Computed values

- GaN with 12.5% cation-site Si doping compensated by 4.17% cation-site vacancies in the layered-hexagonal (h-BN-type) phase, layers held planar, stress-free, one quasi-random Ga40Si6N48 cell: r2SCAN (remark: not checked against measurements) a 3.254 Å, unit-cell dimension along the c axis 4.762 Å
- wurtzite-structure Al₀.₇₅Sc₀.₂₅N with 12.5% cation-site occupancy by titanium and 4.17% charge-compensating metal-site vacancies, stress-free, one quasi-random Al28Sc12Ti6N48 cell: LDA (remark: not checked against measurements) a 3.313 Å, unit-cell dimension along the c axis 4.563 Å